## Mn₂FeO₅(OH) (P2₁, no. 4)
r2SCAN+U results
maximum local moment m_max: 3.88 μ_B
μ0M: 0.00 T
energy gain of the FM state over the most stable alternative spin configuration: -42 meV per magnetic atom